Relaxed structures from a DFT study of Mg on Zr's site next to Ti on Zr's site in ZrO2 (P21/c)

They can include metastable forms and reference structures, such as a clean host or a free molecule. Learned potentials proposed many of the starting structures, and made any amorphous part.

A periodic cell (MgO96TiZr46), relaxed in HSE06:
144
Lattice="-4.2653 -10.3944 -5.2491 4.2653 -10.3944 5.2491 -11.1837 5.1972 5.2491" pbc="T T T"
Zr -3.364 -10.181 -3.727
O -4.924 -9.078 -2.752
O -4.49 -11.731 -2.488
O -4.483 -6.548 -2.49
O -2.577 -14.612 -1.857
O -7.761 -9.493 -1.856
O -2.568 -9.457 -1.883
O -2.607 -4.274 -1.841
Zr -6.061 -10.609 -1.536
Zr -6.056 -5.436 -1.515
Zr -3.804 -13.188 -1.065
Zr -8.957 -8.02 -1.103
Zr -3.793 -8.033 -1.1
O -2.122 -17.259 -0.765
O -7.265 -12.084 -0.779
O -12.422 -6.873 -0.76
O -7.253 -6.908 -0.784
O -2.117 -6.889 -0.762
O -2.193 -11.929 -0.57
O -0.213 -19.523 -0.125
O -5.361 -14.304 -0.129
O -0.25 -14.299 -0.092
O -10.543 -9.13 -0.134
O -5.376 -9.108 -0.138
O -0.212 -9.136 -0.14
O -10.501 -3.926 -0.142
O -5.409 -3.935 -0.114
O -0.229 -3.932 -0.135
O -4.948 -11.629 0.145
O -4.917 -6.472 0.142
O -10.069 -6.449 0.122
O -8.132 -3.375 0.652
O -3.016 -13.93 0.782
O -2.996 -8.816 0.77
O -8.226 -8.682 0.787
O -13.314 -3.535 0.768
O -3.064 -3.519 0.779
Zr -1.336 -17.976 1.097
Zr -6.52 -12.752 1.095
Zr -1.294 -12.806 1.14
Zr -11.634 -7.57 1.1
Zr -6.501 -7.586 1.112
Zr -1.319 -7.598 1.103
Zr -11.632 -2.375 1.087
Zr -1.366 -2.385 1.097
Zr -6.389 -2.434 1.197
Zr -4.238 -15.385 1.513
Zr 0.916 -15.37 1.542
Zr -9.421 -10.176 1.526
Zr 0.897 -10.197 1.538
Zr -4.215 -5.018 1.528
Zr 0.896 -4.969 1.524
Zr -9.349 -4.932 1.496
Zr -4.271 0.218 1.491
Zr -4.353 -10.116 1.562
O -7.644 -0.883 1.734
O -2.553 -16.517 1.85
O -7.756 -11.313 1.841
O -7.65 -6.05 1.814
O -2.566 -0.918 1.844
O -12.891 -6.178 1.914
O -2.54 -6.133 1.853
O -2.828 -11.578 2.246
O -5.935 -9.143 2.404
O -5.821 -14.257 2.488
O -0.68 -14.287 2.524
O -10.985 -9.044 2.513
O -0.644 -9.04 2.484
O -10.941 -3.867 2.479
O -5.781 -3.891 2.523
O -0.68 -3.871 2.501
O -5.826 1.323 2.499
O -5.365 -16.936 2.739
O -5.449 -11.727 2.731
O -0.22 -11.735 2.672
O -10.496 -6.503 2.73
O -10.505 -1.33 2.725
O -10.536 -11.721 2.757
O -5.345 -6.637 2.813
O -0.205 -6.519 2.751
O -5.366 -1.351 2.787
O -8.577 -4.248 3.342
O -8.617 0.919 3.349
O -8.623 -14.678 3.405
O -3.514 -14.726 3.403
O -8.661 -9.487 3.407
O 1.685 -9.481 3.391
O -3.599 -9.307 3.406
O -3.472 -4.304 3.411
O -2.948 -11.983 3.643
Zr -6.942 -15.827 3.717
Zr -12.097 -10.611 3.732
Zr -6.948 -10.572 3.724
Mg -1.712 -10.36 3.716
Zr -6.89 -5.466 3.744
Zr -12.079 -5.415 3.73
Zr -1.777 -5.413 3.722
Zr -12.093 -0.221 3.721
Zr -6.937 -0.209 3.71
Zr -4.742 -13.224 4.044
Zr -9.834 -13.212 4.147
Zr 0.396 -13.163 4.137
Zr -9.845 -8.004 4.148
Zr 0.455 -8.034 4.145
Zr -9.824 -2.824 4.132
Zr -9.84 2.364 4.141
Ti -4.545 -8.029 4.208
Zr -4.683 -2.832 4.179
O -8.145 -1.674 4.448
O -8.143 -12.075 4.48
O 2.12 -12.072 4.476
O -8.152 -6.879 4.453
O -3.054 -6.891 4.467
O -6.191 -9.085 5.068
O -6.262 -3.931 5.125
O -1.079 -9.087 5.156
O -5.786 -11.652 5.339
O -10.954 -6.477 5.347
O -0.735 -11.713 5.411
O -10.956 -11.649 5.378
O -5.817 -6.443 5.399
O -0.687 -6.445 5.356
O -10.955 -1.268 5.367
O -5.821 -1.268 5.381
O -10.973 3.921 5.376
O -9.06 -8.72 6.01
O -3.94 -8.655 5.978
O 1.253 -8.729 6.02
O -9.065 -3.517 6.002
O -3.923 -3.519 6.03
O -9.06 1.665 5.996
Zr -7.346 -7.581 6.329
Zr -2.212 -7.59 6.337
Zr -7.387 -2.383 6.348
Zr -5.118 -10.171 6.722
Zr -5.14 -4.991 6.777
O -8.591 -11.319 7.105
O -8.569 -6.115 7.09
O -3.431 -6.11 7.101
O -8.6 -0.91 7.109
O -6.696 -9.073 7.722
O -6.698 -3.863 7.75
O -6.243 -6.538 8.009
Zr -7.82 -5.428 8.972

A periodic cell (MgO96TiZr46, charge -2), relaxed in HSE06:
144
Lattice="-4.2653 -10.3944 -5.2491 4.2653 -10.3944 5.2491 -11.1837 5.1972 5.2491" pbc="T T T"
Zr -3.391 -10.191 -3.756
O -4.952 -9.063 -2.74
O -4.503 -11.722 -2.478
O -4.472 -6.539 -2.503
O -7.749 -9.466 -1.862
O -2.605 -14.692 -1.832
O -2.613 -9.501 -1.842
O -2.615 -4.316 -1.833
Zr -6.059 -10.61 -1.523
Zr -6.029 -5.403 -1.527
Zr -3.822 -13.213 -1.103
Zr -8.954 -8.01 -1.1
Zr -3.8 -8.02 -1.1
O -2.175 -17.314 -0.804
O -7.267 -12.083 -0.782
O -2.114 -12.093 -0.789
O -12.391 -6.906 -0.791
O -7.247 -6.886 -0.782
O -2.097 -6.911 -0.785
O -0.226 -19.528 -0.097
O -5.383 -14.31 -0.127
O -0.237 -14.33 -0.13
O -10.519 -9.131 -0.134
O -5.386 -9.126 -0.119
O -0.222 -9.128 -0.142
O -0.235 -3.95 -0.123
O -10.518 -3.934 -0.125
O -5.366 -3.92 -0.118
O -4.934 -11.657 0.133
O -10.068 -6.463 0.127
O -4.913 -6.456 0.125
O -3.049 -13.892 0.783
O -8.193 -8.698 0.785
O -3.061 -8.696 0.791
O -13.334 -3.52 0.78
O -8.192 -3.497 0.793
O -3.039 -3.498 0.801
Zr -1.34 -18.001 1.08
Zr -6.506 -12.783 1.103
Zr -1.347 -12.771 1.105
Zr -11.657 -7.583 1.093
Zr -6.487 -7.572 1.098
Zr -1.326 -7.603 1.129
Zr -11.656 -2.379 1.09
Zr -6.484 -2.373 1.091
Zr -1.331 -2.34 1.061
Zr -4.241 -15.377 1.522
Zr 0.888 -15.371 1.524
Zr -9.409 -10.178 1.529
Zr -4.257 -10.176 1.534
Zr 0.898 -10.168 1.532
Zr -9.404 -4.977 1.524
Zr -4.229 -4.97 1.532
Zr 0.902 -4.981 1.526
Zr -4.248 0.241 1.496
O -2.531 -16.486 1.837
O -7.701 -11.29 1.842
O -2.564 -11.308 1.841
O -12.832 -6.095 1.836
O -7.698 -6.099 1.839
O -2.514 -6.099 1.842
O -7.705 -0.897 1.833
O -2.554 -0.874 1.842
O -0.743 -9.118 2.447
O -5.809 -14.257 2.501
O -0.671 -14.26 2.49
O -10.977 -9.063 2.502
O -5.83 -9.06 2.506
O -10.967 -3.862 2.495
O -5.813 -3.867 2.501
O -0.656 -3.883 2.503
O -5.818 1.335 2.475
O -0.218 -11.728 2.747
O -5.365 -6.535 2.745
O -5.369 -1.333 2.743
O -5.352 -16.927 2.758
O -10.516 -11.712 2.759
O -5.377 -11.729 2.758
O -0.183 -6.631 2.809
O -10.509 -6.532 2.751
O -10.523 -1.331 2.754
O -8.624 -14.693 3.416
O -3.479 -14.69 3.421
O -8.643 -9.489 3.415
O -3.501 -9.499 3.415
O 1.545 -9.358 3.439
O -8.638 -4.297 3.409
O -3.477 -4.309 3.419
O -8.649 0.915 3.403
Zr -6.934 -15.818 3.719
Zr -12.105 -10.628 3.723
Zr -6.947 -10.621 3.74
Zr -1.758 -10.576 3.713
Zr -1.741 -5.455 3.734
Zr -12.092 -5.419 3.717
Zr -6.934 -5.422 3.726
Zr -12.088 -0.224 3.733
Zr -6.952 -0.214 3.712
Zr -9.886 -13.26 4.149
Zr -9.895 2.437 4.142
Zr -4.68 -13.206 4.153
Zr 0.527 -13.169 4.163
Ti 0.574 -8.073 4.166
Zr -9.846 -8.015 4.158
Zr -4.706 -8.021 4.161
Zr -9.84 -2.816 4.15
Zr -4.689 -2.834 4.152
O -8.157 -12.093 4.466
O -2.985 -12.085 4.464
O 2.173 -12.088 4.488
O -8.146 -6.891 4.467
O -3 -6.895 4.457
O -8.139 -1.695 4.455
O -6.265 -9.135 5.135
O -1.047 -9.075 5.069
O -6.27 -3.937 5.12
O -10.997 -11.659 5.362
O -5.813 -11.661 5.379
O -0.664 -11.629 5.371
O -10.974 -6.459 5.37
O -5.819 -6.46 5.364
O -0.677 -6.42 5.397
O -10.955 -1.273 5.39
O -5.809 -1.265 5.376
O -10.862 3.851 5.462
O -9.101 -8.688 6.049
O -3.916 -8.703 6.024
O 1.19 -8.653 5.987
O -9.083 -3.487 6.033
O -3.939 -3.498 6.039
O -9.067 1.669 6.034
Zr -2.204 -7.56 6.324
Zr -7.411 -7.513 6.404
Zr -7.367 -2.387 6.36
Zr -5.146 -10.151 6.783
Zr -5.172 -4.999 6.809
O -8.591 -11.3 7.085
O -8.622 -6.071 7.081
O -3.414 -6.091 7.083
O -8.574 -0.901 7.092
O -6.68 -3.821 7.737
O -6.733 -9.056 7.758
O -6.212 -6.533 7.969
Mg -7.89 -5.338 8.917

A periodic cell (MgO96TiZr46, charge -3, net moment 1 μB), relaxed in HSE06:
144
Lattice="-4.2653 -10.3944 -5.2491 4.2653 -10.3944 5.2491 -11.1837 5.1972 5.2491" pbc="T T T"
Zr -3.385 -10.185 -3.72
O -4.941 -9.046 -2.746
O -4.482 -11.719 -2.488
O -4.468 -6.523 -2.523
O -2.589 -14.685 -1.839
O -7.755 -9.489 -1.836
O -2.615 -9.503 -1.841
O -2.597 -4.309 -1.85
Zr -6.046 -10.615 -1.518
Zr -6.033 -5.406 -1.495
Zr -3.821 -13.217 -1.098
Zr -8.943 -8.008 -1.093
Zr -3.824 -7.982 -1.084
O -2.089 -17.291 -0.794
O -7.247 -12.086 -0.791
O -2.102 -12.099 -0.788
O -12.403 -6.903 -0.793
O -7.271 -6.875 -0.78
O -2.081 -6.917 -0.814
O -5.48 -3.853 -0.22
O -0.227 -19.528 -0.122
O -5.369 -14.326 -0.116
O -0.22 -14.329 -0.137
O -0.207 -9.154 -0.133
O -10.529 -9.122 -0.134
O -5.379 -9.127 -0.124
O -10.533 -3.934 -0.125
O -0.228 -3.943 -0.125
O -4.919 -11.657 0.127
O -10.08 -6.458 0.125
O -4.929 -6.462 0.085
O -3.04 -13.898 0.788
O -8.195 -8.685 0.791
O -3.04 -8.699 0.768
O -13.351 -3.496 0.793
O -8.212 -3.491 0.797
O -3.078 -3.474 0.773
Zr -1.342 -17.96 1.099
Zr -6.493 -12.772 1.095
Zr -1.337 -12.771 1.107
Zr -11.641 -7.58 1.093
Zr -1.353 -7.55 1.113
Zr -6.43 -7.547 1.122
Zr -11.636 -2.379 1.089
Zr -6.441 -2.441 1.105
Zr -1.42 -2.421 1.087
Zr -4.255 -15.378 1.522
Zr 0.907 -15.364 1.517
Zr -9.38 -10.167 1.511
Zr 0.901 -10.183 1.533
Zr -4.253 -10.146 1.549
Zr -9.385 -4.978 1.539
Zr 0.889 -4.983 1.532
Zr -4.259 0.222 1.519
Mg -4.186 -5.059 1.605
O -2.542 -16.491 1.835
O -7.692 -11.29 1.831
O -2.551 -11.3 1.833
O -12.851 -6.099 1.827
O -7.705 -6.107 1.835
O -2.474 -6.109 1.837
O -7.677 -0.9 1.825
O -2.539 -0.873 1.834
O -5.834 -14.266 2.498
O -0.658 -14.268 2.473
O -10.963 -9.061 2.489
O -5.851 -9.11 2.484
O -0.662 -9.054 2.502
O -10.977 -3.868 2.496
O -5.858 -3.868 2.525
O -0.65 -3.854 2.501
O -5.823 1.33 2.491
O -5.369 -16.927 2.747
O -10.507 -11.734 2.742
O -5.364 -11.746 2.747
O -0.225 -11.727 2.746
O -10.527 -6.535 2.747
O -10.51 -1.346 2.741
O -5.342 -1.335 2.74
O -5.383 -6.622 2.768
O -0.153 -6.531 2.755
O -8.643 -14.705 3.424
O -3.512 -14.704 3.409
O -8.647 -9.509 3.419
O -3.495 -9.481 3.395
O 1.666 -9.495 3.416
O -8.642 -4.318 3.418
O -8.633 0.899 3.405
O -3.471 -4.287 3.462
Zr -6.929 -15.814 3.72
Zr -12.073 -10.613 3.712
Zr -6.897 -10.577 3.722
Zr -1.826 -10.602 3.721
Zr -12.097 -5.414 3.723
Zr -6.847 -5.445 3.685
Zr -1.844 -5.444 3.701
Zr -12.078 -0.227 3.719
Zr -6.925 -0.228 3.703
Zr -9.83 -13.213 4.15
Zr -9.824 -8.008 4.148
Zr 0.453 -8.01 4.146
Zr -4.68 -2.863 4.108
Zr -9.831 -2.841 4.145
Zr -4.684 -13.214 4.151
Zr 0.439 -13.247 4.187
Ti -4.687 -8.019 4.184
Zr -9.85 2.374 4.152
O 2.158 -12.09 4.447
O -8.126 -12.1 4.452
O -3.009 -12.085 4.461
O -8.135 -6.896 4.456
O -2.982 -6.919 4.463
O -8.133 -1.706 4.453
O -6.292 -9.135 5.148
O -1.11 -9.126 5.124
O -6.256 -3.934 5.133
O -10.946 -11.658 5.362
O -5.801 -11.66 5.367
O -0.66 -11.642 5.375
O -10.955 -6.471 5.375
O -5.798 -6.451 5.382
O -0.646 -6.469 5.376
O -10.945 -1.265 5.367
O -5.811 -1.25 5.365
O -10.96 3.924 5.368
O -9.079 -8.684 6.034
O -3.963 -8.676 6.015
O 1.222 -8.688 6.037
O -9.078 -3.49 6.046
O -9.078 1.694 6.032
O -3.942 -3.481 6.056
Zr -7.342 -7.579 6.317
Zr -2.253 -7.575 6.31
Zr -7.361 -2.379 6.336
Zr -5.118 -10.167 6.752
Zr -5.137 -4.978 6.762
O -8.567 -11.289 7.07
O -8.57 -6.092 7.081
O -3.429 -6.088 7.087
O -8.564 -0.889 7.076
O -6.696 -9.062 7.758
O -6.701 -3.862 7.751
O -6.242 -6.535 7.996
Zr -7.817 -5.43 8.973

A periodic cell (MgO96TiZr46), relaxed in DD-r2SCAN (20.6% exact exchange):
144
Lattice="-4.2734 -10.3983 -5.2344 4.2734 -10.3983 5.2344 -11.1317 5.1992 5.2344" pbc="T T T"
Zr -3.372 -10.192 -3.715
O -4.929 -9.081 -2.735
O -4.481 -11.737 -2.483
O -4.473 -6.552 -2.487
O -2.579 -9.474 -1.866
O -2.587 -14.631 -1.835
O -7.763 -9.519 -1.829
O -2.62 -4.296 -1.818
Zr -6.049 -10.609 -1.528
Zr -6.044 -5.434 -1.508
Zr -3.801 -13.189 -1.058
Zr -8.936 -8.019 -1.099
Zr -3.788 -8.033 -1.096
O -2.107 -17.284 -0.777
O -7.229 -12.113 -0.794
O -12.374 -6.896 -0.774
O -7.22 -6.933 -0.797
O -2.101 -6.91 -0.773
O -2.184 -11.941 -0.573
O -0.222 -19.534 -0.118
O -5.355 -14.314 -0.12
O -0.256 -14.308 -0.086
O -10.517 -9.137 -0.126
O -5.367 -9.114 -0.125
O -0.217 -9.143 -0.133
O -10.478 -3.93 -0.134
O -5.401 -3.939 -0.107
O -0.236 -3.937 -0.125
O -4.927 -11.632 0.145
O -10.033 -6.451 0.118
O -4.894 -6.475 0.137
O -8.116 -3.365 0.663
O -3.019 -13.919 0.799
O -2.989 -8.812 0.78
O -8.213 -8.664 0.808
O -13.286 -3.523 0.78
O -3.068 -3.502 0.798
Zr -1.328 -17.988 1.096
Zr -6.494 -12.764 1.095
Zr -1.288 -12.814 1.143
Zr -11.595 -7.58 1.098
Zr -6.475 -7.595 1.112
Zr -1.309 -7.608 1.103
Zr -11.595 -2.384 1.087
Zr -1.357 -2.392 1.098
Zr -6.368 -2.437 1.193
Zr -4.223 -15.398 1.511
Zr 0.916 -15.382 1.538
Zr -9.389 -10.185 1.523
Zr 0.898 -10.207 1.537
Zr -4.201 -5.026 1.527
Zr 0.898 -4.976 1.523
Zr -9.317 -4.942 1.493
Zr -4.257 0.211 1.488
Zr -4.332 -10.125 1.566
O -7.605 -0.869 1.718
O -2.524 -16.504 1.83
O -7.708 -11.295 1.818
O -2.513 -6.12 1.834
O -7.602 -6.033 1.792
O -2.538 -0.899 1.823
O -12.836 -6.169 1.897
O -2.798 -11.571 2.241
O -5.904 -9.136 2.419
O -5.802 -14.261 2.489
O -0.674 -14.291 2.523
O -10.95 -9.046 2.512
O -0.641 -9.046 2.486
O -10.907 -3.869 2.479
O -5.762 -3.889 2.523
O -0.675 -3.873 2.503
O -5.807 1.325 2.498
O -5.332 -16.946 2.728
O -10.487 -11.729 2.745
O -5.415 -11.733 2.724
O -0.202 -11.741 2.666
O -10.447 -6.507 2.719
O -0.188 -6.525 2.741
O -10.457 -1.333 2.715
O -5.307 -6.64 2.799
O -5.333 -1.352 2.773
O -8.551 -4.268 3.349
O -8.6 -14.706 3.412
O -3.505 -14.749 3.412
O -8.639 -9.515 3.418
O 1.68 -9.504 3.401
O -3.582 -9.334 3.418
O -3.466 -4.328 3.422
O -8.591 0.901 3.356
O -2.909 -12.008 3.633
Zr -6.906 -15.829 3.708
Zr -12.046 -10.612 3.724
Zr -6.914 -10.574 3.719
Mg -1.699 -10.366 3.713
Zr -6.853 -5.463 3.734
Zr -12.028 -5.412 3.721
Zr -1.759 -5.415 3.715
Zr -12.043 -0.218 3.713
Zr -6.9 -0.206 3.703
Zr -4.715 -13.226 4.038
Zr -9.792 -13.215 4.136
Zr 0.411 -13.164 4.127
Zr -9.802 -8.004 4.138
Zr 0.465 -8.036 4.135
Zr -9.782 -2.821 4.123
Zr -9.798 2.368 4.131
Ti -4.525 -8.031 4.195
Zr -4.655 -2.829 4.168
O 2.146 -12.097 4.45
O -8.097 -6.902 4.425
O -3.02 -6.915 4.439
O -8.089 -1.695 4.422
O -8.088 -12.104 4.45
O -6.164 -9.094 5.063
O -1.065 -9.096 5.146
O -6.231 -3.939 5.118
O -5.743 -11.658 5.322
O -10.898 -6.479 5.331
O -0.66 -6.45 5.337
O -10.896 -1.268 5.349
O -10.896 -11.655 5.359
O -0.708 -11.716 5.388
O -5.766 -6.452 5.373
O -5.776 -1.269 5.361
O -10.913 3.921 5.356
O -9.024 -8.706 6.011
O 1.256 -8.712 6.024
O -3.925 -8.641 5.978
O -9.029 -3.501 6.004
O -3.905 -3.499 6.033
O -9.022 1.679 5.994
Zr -7.298 -7.591 6.311
Zr -2.184 -7.601 6.319
Zr -7.34 -2.39 6.333
Zr -5.078 -10.182 6.706
Zr -5.099 -5.001 6.757
O -8.525 -11.307 7.07
O -8.503 -6.1 7.055
O -3.378 -6.092 7.064
O -8.534 -0.895 7.076
O -6.654 -9.077 7.709
O -6.656 -3.865 7.735
O -6.187 -6.544 7.98
Zr -7.761 -5.427 8.948

A periodic cell (MgO96TiZr46, charge -2), relaxed in DD-r2SCAN (20.6% exact exchange):
144
Lattice="-4.2734 -10.3983 -5.2344 4.2734 -10.3983 5.2344 -11.1317 5.1992 5.2344" pbc="T T T"
Zr -3.396 -10.199 -3.746
O -4.954 -9.063 -2.727
O -4.49 -11.727 -2.477
O -4.46 -6.543 -2.503
O -2.62 -14.72 -1.807
O -7.747 -9.491 -1.838
O -2.628 -9.527 -1.816
O -2.629 -4.34 -1.809
Zr -6.044 -10.61 -1.518
Zr -6.015 -5.4 -1.522
Zr -3.815 -13.212 -1.1
Zr -8.932 -8.009 -1.098
Zr -3.793 -8.018 -1.097
O -2.16 -17.34 -0.82
O -7.231 -12.11 -0.798
O -2.091 -12.121 -0.807
O -12.341 -6.93 -0.808
O -7.212 -6.911 -0.799
O -2.075 -6.936 -0.803
O -0.232 -19.539 -0.094
O -5.372 -14.321 -0.121
O -0.243 -14.338 -0.123
O -10.494 -9.137 -0.126
O -5.375 -9.132 -0.112
O -0.228 -9.133 -0.133
O -0.239 -3.953 -0.116
O -10.495 -3.938 -0.119
O -5.356 -3.924 -0.112
O -4.91 -11.66 0.127
O -10.029 -6.464 0.119
O -4.889 -6.457 0.119
O -3.051 -13.874 0.801
O -8.18 -8.68 0.801
O -3.062 -8.676 0.809
O -13.309 -3.497 0.798
O -8.179 -3.477 0.808
O -3.042 -3.474 0.816
Zr -1.332 -18.016 1.074
Zr -6.48 -12.794 1.101
Zr -1.334 -12.779 1.101
Zr -11.617 -7.591 1.09
Zr -6.461 -7.58 1.095
Zr -1.313 -7.61 1.124
Zr -11.615 -2.385 1.086
Zr -6.457 -2.38 1.087
Zr -1.319 -2.343 1.057
Zr -4.221 -15.39 1.515
Zr 0.891 -15.383 1.519
Zr -9.376 -10.188 1.525
Zr -4.239 -10.185 1.529
Zr 0.906 -10.174 1.531
Zr -9.371 -4.984 1.519
Zr -4.209 -4.976 1.526
Zr 0.904 -4.989 1.522
Zr -4.23 0.235 1.492
O -2.499 -16.471 1.812
O -7.654 -11.273 1.819
O -2.531 -11.287 1.815
O -12.771 -6.075 1.812
O -7.652 -6.08 1.815
O -2.479 -6.077 1.815
O -7.657 -0.877 1.808
O -2.522 -0.854 1.82
O -5.788 -14.262 2.5
O -0.663 -14.261 2.489
O -10.942 -9.065 2.502
O -5.81 -9.061 2.506
O -0.729 -9.11 2.456
O -10.932 -3.862 2.494
O -5.791 -3.867 2.5
O -0.649 -3.879 2.501
O -5.797 1.337 2.475
O -5.316 -16.936 2.74
O -10.467 -11.72 2.745
O -5.342 -11.735 2.743
O -0.198 -11.73 2.734
O -10.46 -6.537 2.737
O -5.33 -6.538 2.731
O -10.473 -1.333 2.738
O -5.333 -1.336 2.729
O -0.159 -6.632 2.792
O -8.599 -14.719 3.425
O -3.47 -14.719 3.429
O -8.62 -9.515 3.425
O -3.493 -9.525 3.424
O 1.546 -9.379 3.447
O -8.614 -4.32 3.417
O -3.466 -4.33 3.426
O -8.624 0.893 3.411
Zr -6.897 -15.82 3.707
Zr -12.054 -10.628 3.713
Zr -6.91 -10.62 3.73
Zr -1.738 -10.576 3.704
Zr -1.718 -5.451 3.722
Zr -12.04 -5.415 3.707
Zr -6.897 -5.419 3.716
Zr -12.036 -0.218 3.722
Zr -6.914 -0.21 3.701
Zr -9.843 -13.261 4.137
Zr -4.651 -13.208 4.14
Zr 0.544 -13.167 4.149
Zr -9.802 -8.012 4.147
Zr -4.677 -8.018 4.15
Zr -9.796 -2.812 4.137
Zr -4.659 -2.83 4.14
Zr -9.848 2.441 4.13
Ti 0.583 -8.071 4.152
O -8.1 -12.119 4.435
O -2.941 -12.112 4.431
O -8.088 -6.916 4.436
O -2.957 -6.918 4.425
O -8.08 -1.718 4.423
O 2.204 -12.107 4.453
O -6.235 -9.139 5.128
O -1.034 -9.082 5.062
O -6.237 -3.941 5.112
O -10.938 -11.664 5.34
O -0.633 -11.633 5.35
O -10.912 -6.459 5.35
O -5.773 -6.461 5.344
O -5.766 -11.664 5.356
O -0.638 -6.429 5.368
O -10.894 -1.271 5.366
O -5.763 -1.264 5.354
O -10.802 3.857 5.44
O -3.895 -8.685 6.024
O 1.192 -8.636 5.986
O -9.047 -3.466 6.031
O -3.918 -3.479 6.041
O -9.03 1.688 6.037
O -9.067 -8.669 6.052
Zr -2.168 -7.569 6.303
Zr -7.319 -2.394 6.342
Zr -7.361 -7.523 6.386
Zr -5.104 -10.161 6.763
Zr -5.131 -5.005 6.791
O -8.522 -11.281 7.045
O -8.55 -6.051 7.043
O -3.361 -6.074 7.044
O -8.505 -0.881 7.053
O -6.688 -9.058 7.742
O -6.639 -3.824 7.723
O -6.158 -6.538 7.944
Mg -7.831 -5.334 8.889

A periodic cell (MgO96TiZr46, charge -3, net moment 1 μB), relaxed in DD-r2SCAN (20.6% exact exchange):
144
Lattice="-4.2734 -10.3983 -5.2344 4.2734 -10.3983 5.2344 -11.1317 5.1992 5.2344" pbc="T T T"
Zr -3.393 -10.192 -3.707
O -4.946 -9.047 -2.729
O -4.475 -11.725 -2.485
O -4.459 -6.526 -2.519
O -2.606 -14.712 -1.811
O -7.759 -9.516 -1.807
O -2.632 -9.527 -1.814
O -2.614 -4.33 -1.824
Zr -6.035 -10.612 -1.51
Zr -6.021 -5.403 -1.487
Zr -3.819 -13.216 -1.092
Zr -8.925 -8.005 -1.087
Zr -3.819 -7.979 -1.078
O -2.071 -17.32 -0.808
O -7.214 -12.115 -0.807
O -2.085 -12.124 -0.802
O -12.357 -6.927 -0.807
O -7.237 -6.901 -0.797
O -2.062 -6.941 -0.829
O -5.473 -3.857 -0.208
O -0.236 -19.536 -0.112
O -5.365 -14.333 -0.107
O -0.229 -14.334 -0.127
O -0.217 -9.157 -0.122
O -10.508 -9.126 -0.124
O -5.372 -9.131 -0.114
O -10.513 -3.937 -0.115
O -0.237 -3.945 -0.115
O -4.899 -11.658 0.124
O -10.045 -6.458 0.122
O -4.909 -6.459 0.085
O -3.048 -13.879 0.809
O -8.186 -8.664 0.812
O -3.044 -8.68 0.786
O -13.328 -3.474 0.812
O -8.204 -3.468 0.816
O -3.087 -3.457 0.797
Zr -1.334 -17.97 1.099
Zr -6.471 -12.781 1.095
Zr -1.33 -12.78 1.107
Zr -11.604 -7.586 1.094
Zr -6.406 -7.552 1.123
Zr -1.347 -7.555 1.113
Zr -11.6 -2.384 1.09
Zr -6.421 -2.444 1.105
Zr -1.414 -2.427 1.09
Zr -4.24 -15.389 1.521
Zr 0.908 -15.372 1.515
Zr -9.35 -10.174 1.509
Zr -4.239 -10.152 1.549
Zr 0.9 -10.191 1.532
Zr -9.355 -4.983 1.538
Zr 0.89 -4.989 1.531
Zr -4.244 0.219 1.517
Mg -4.172 -5.064 1.606
O -2.513 -16.473 1.813
O -7.648 -11.27 1.808
O -2.521 -11.279 1.811
O -12.794 -6.077 1.806
O -7.661 -6.086 1.813
O -2.448 -6.087 1.816
O -7.635 -0.876 1.804
O -2.509 -0.85 1.812
O -5.816 -14.267 2.501
O -0.655 -14.271 2.477
O -10.931 -9.061 2.492
O -5.832 -9.105 2.488
O -0.66 -9.055 2.504
O -10.944 -3.866 2.499
O -5.837 -3.864 2.523
O -0.649 -3.854 2.505
O -5.806 1.335 2.493
O -5.338 -16.934 2.736
O -5.333 -11.75 2.736
O -10.461 -11.739 2.731
O -0.208 -11.734 2.737
O -10.481 -6.537 2.737
O -0.139 -6.536 2.743
O -10.464 -1.347 2.73
O -5.312 -1.336 2.729
O -5.348 -6.621 2.757
O -8.624 -14.733 3.437
O -3.506 -14.731 3.422
O -8.628 -9.534 3.432
O -3.489 -9.502 3.407
O 1.656 -9.521 3.43
O -8.618 -4.338 3.429
O -8.613 0.879 3.418
O -3.472 -4.315 3.476
Zr -6.895 -15.814 3.714
Zr -12.025 -10.61 3.705
Zr -6.865 -10.576 3.715
Zr -1.806 -10.599 3.714
Zr -12.049 -5.41 3.717
Zr -6.812 -5.441 3.677
Zr -1.827 -5.441 3.692
Zr -12.03 -0.221 3.711
Zr -6.892 -0.221 3.697
Zr -9.789 -13.212 4.14
Zr -4.658 -13.213 4.142
Zr -9.783 -8.004 4.14
Zr 0.465 -8.007 4.138
Zr -4.655 -2.856 4.1
Zr -9.79 -2.836 4.137
Zr -9.809 2.381 4.144
Zr 0.449 -13.248 4.18
Ti -4.664 -8.013 4.174
O -8.072 -12.126 4.422
O -2.97 -12.108 4.431
O 2.184 -12.12 4.42
O -8.081 -6.918 4.428
O -2.944 -6.941 4.437
O -8.078 -1.727 4.426
O -6.261 -9.14 5.14
O -1.095 -9.131 5.119
O -6.228 -3.937 5.127
O -10.889 -11.659 5.344
O -5.76 -11.661 5.349
O -10.887 -1.262 5.349
O -5.767 -1.249 5.346
O -0.633 -11.643 5.356
O -10.898 -6.47 5.357
O -5.754 -6.451 5.363
O -0.619 -6.468 5.357
O -10.903 3.929 5.351
O -9.047 -8.664 6.038
O -3.948 -8.655 6.019
O 1.224 -8.667 6.043
O -9.047 1.718 6.038
O -9.047 -3.469 6.051
O -3.927 -3.457 6.062
Zr -7.297 -7.585 6.302
Zr -2.225 -7.582 6.295
Zr -7.316 -2.384 6.322
Zr -5.081 -10.175 6.735
Zr -5.099 -4.984 6.745
O -8.5 -11.268 7.033
O -8.505 -6.072 7.047
O -8.498 -0.867 7.04
O -3.378 -6.066 7.052
O -6.657 -9.062 7.745
O -6.661 -3.861 7.739
O -6.188 -6.538 7.971
Zr -7.762 -5.427 8.952
